Computed values

Y5Sn in Cmmm was studied in r²SCAN, where its ΔH_f equals -0.27 eV per atom.

LiTlFe₂I₈ in No. 12 was studied in r2SCAN+U+rVV10, where its ΔH_f equals -0.49 eV per atom.